| Formula | Case | Theory | Remark | Result |
|---|---|---|---|---|
| bare Au(111) surface | ordered monolayer of the carboxylic acid C13H10O2 (R-COOH → RCOO* + ½ H2, R = biphenyl-4-yl) | optB88-vdW on rev-vdW-DF2 geometries | this kind of calculation missed its lab check; without the herringbone reconstruction | grafting density giving the lowest per-molecule energy (of 3.43, 3.92 and 4.58) 4.58 molecules/nm² |
| bare (110) surface of NiAl | ordered monolayer of the phosphonic acid C4H11O3P (R-PO(OH)2 → RPO3* + H2, R = butyl) | BEEF-vdW on rev-vdW-DF2 geometries | this kind of calculation missed its lab check; at one density or more, the molecules pull a cation off the surface, and may etch it | surface density that minimises the energy per molecule, of the two values 3.46 and 4.33 3.46 molecules/nm² |
| bare Ag(111) | ordered monolayer of the alcohol C10H5F17O (R-OH → RO* + ½ H2, R = 1H,1H,2H,2H-perfluorodecyl) | r2SCAN+rVV10 on rev-vdW-DF2 geometries | this kind of calculation missed its lab check | grafting density giving the lowest per-molecule energy (of 2.32, 2.78 and 3.47) 2.78 molecules/nm² |
| bare Al(111) surface | ordered monolayer of the thiol C4H10S (R-SH → RS* + ½ H2, R = butyl) | BEEF-vdW on rev-vdW-DF2 geometries | this kind of calculation missed its lab check | grafting density giving the lowest per-molecule energy (of 3.63, 4.15 and 4.84) 3.63 molecules/nm² |
| bare Ni(111) surface | ordered monolayer of the carboxylic acid C12H24O3 (R-COOH → RCOO* + ½ H2, R = 11-hydroxyundecyl) | optB88-vdW on rev-vdW-DF2 geometries | this kind of calculation missed its lab check | grafting density giving the lowest per-molecule energy (of 3.85, 4.81 and 5.5) 4.81 molecules/nm² |
| bare (110) surface of RuO2 | ordered monolayer of the thiol C18H38S (R-SH → RS* + H*, R = octadecyl, H* on a surface anion) | rev-vdW-DF2 | this kind of calculation missed its lab check; r2SCAN+rVV10's magnetism here may be an artefact; at one density or more, without spin, though the layer may be magnetic | grafting density giving the lowest per-molecule energy (of 2.55, 3.4 and 5.1) 2.55 molecules/nm² |
| bare Pt(111) surface | ordered monolayer of the carboxylic acid C7HF5O2 (R-COOH → RCOO* + ½ H2, R = pentafluorophenyl) | optB88-vdW on rev-vdW-DF2 geometries | this kind of calculation missed its lab check | grafting density giving the lowest per-molecule energy (of 3, 3.75 and 4.28) 4.28 molecules/nm² |
| bare Ta(110) | ordered monolayer of the sulfonic acid C6H6O3S (R-SO3H → RSO3* + ½ H2, R = phenyl) | optB88-vdW on rev-vdW-DF2 geometries | this kind of calculation missed its lab check; at one density or more, a packing with broken molecules is lower, so the layer may not last; at one density or more, a ring has leant over, and binds through its carbons | grafting density giving the lowest per-molecule energy (of 3.72, 4.35 and 5.21) 3.72 molecules/nm² |
| bare Nb(110) surface | ordered monolayer of the phosphonic acid C4H11O3P (R-PO(OH)2 → RPO3H* + ½ H2, R = butyl) | rev-vdW-DF2 | this kind of calculation missed its lab check | grafting density giving the lowest per-molecule energy (of 3.72, 4.34 and 5.21) 3.72 molecules/nm² |
| uncovered β-Mo2N (001) surface | ordered monolayer of the carboxylic acid C13H26O2 (R-COOH → RCOO* + ½ H2, R = dodecyl) | optB88-vdW on rev-vdW-DF2 geometries | this kind of calculation missed its lab check; r2SCAN+rVV10's magnetism here may be an artefact | surface density that minimises the energy per molecule, of the two values 3.69 and 5.54 5.54 molecules/nm² |
| pristine (-111) facet of monoclinic-phase ZrO2 | ordered monolayer of the phosphonic acid C7H9O3P (R-PO(OH)2 → RPO3H* + H*, R = benzyl, H* on a surface anion) | r2SCAN+rVV10 on rev-vdW-DF2 geometries | this kind of calculation missed its lab check; at one density or more, a proton has passed between the heads, so the equation gives their average form; at one density or more, protons moved, so the layer isn't quite the equation's product | surface density that minimises the energy per molecule, of the two values 2.25 and 4.51 2.25 molecules/nm² |
| bare (110) surface of RuAl | ordered monolayer of the alkyne C6H10 (R-C≡CH → RCC* + ½ H2, R = butyl) | optB88-vdW on rev-vdW-DF2 geometries | this kind of calculation missed its lab check; r2SCAN+rVV10's magnetism here may be an artefact | grafting density giving the lowest per-molecule energy (of 3.19, 3.99 and 5.32) 3.99 molecules/nm² |
| bare tetragonal SrTiO3(001), SrO-ended | ordered monolayer of the carboxylic acid C13H26O2 (R-COOH → RCOO* + H*, R = dodecyl, H* on a surface anion) | optB88-vdW on rev-vdW-DF2 geometries | this kind of calculation missed its lab check; at one density or more, includes a rearrangement of the surface | surface density that minimises the energy per molecule, of the two values 3.3 and 4.95 3.30 molecules/nm² |
| bare Rh(111) | ordered monolayer of the carboxylic acid C8H8O2 (R-COOH → RCOO* + ½ H2, R = benzyl) | BEEF-vdW on rev-vdW-DF2 geometries | this kind of calculation missed its lab check | grafting density giving the lowest per-molecule energy (of 3.22, 4.02 and 4.6) 3.22 molecules/nm² |
| bare Co(0001) | ordered monolayer of the thiol C11H25NS (R-SH → RS* + ½ H2, R = 11-aminoundecyl) | rev-vdW-DF2 | this kind of calculation missed its lab check | grafting density giving the lowest per-molecule energy (of 3.81, 4.76 and 5.44) 3.81 molecules/nm² |
| bare wurtzite ZnO(10-10) | ordered monolayer of the phosphonic acid C6H6F9O3P (R-PO(OH)2 → RPO3H* + H*, R = 1H,1H,2H,2H-perfluorohexyl, H* on a surface anion) | BEEF-vdW on rev-vdW-DF2 geometries | this kind of calculation missed its lab check | grafting density giving the lowest per-molecule energy (of 1.99, 2.39 and 2.98) 2.98 molecules/nm² |
| bare (100) surface of TiN | ordered monolayer of the thiol C11H25NS (R-SH → RS* + ½ H2, R = 11-aminoundecyl) | r2SCAN+rVV10 on rev-vdW-DF2 geometries | this kind of calculation missed its lab check | grafting density giving the lowest per-molecule energy (of 3.2, 3.74 and 4.48) 3.20 molecules/nm² |
| adsorbate-free rutile-type GeO2(110) | ordered monolayer of the carboxylic acid C19H38O2 (R-COOH → RCOO* + H*, R = octadecyl, H* on a surface anion) | r2SCAN+rVV10 on rev-vdW-DF2 geometries | this kind of calculation missed its lab check; sensitive to the slab's thickness | grafting density giving the lowest per-molecule energy (of 2.8, 3.74 and 4.2) 2.80 molecules/nm² |